PtRh₂V in P4/mmm, no. 123 | DFT-r2SCAN | reflectance at 450 nm: 71 % | reflectance at 550 nm: 71 % | reflectance at 633 nm: 71 % | reflectance at 650 nm: 71 %
NiMnLiGe in F-43m, no. 216 | DFT-r2SCAN | reflectance at 450 nm: 41 % | reflectance at 550 nm: 43 % | reflectance at 633 nm: 39 % | reflectance at 650 nm: 39 %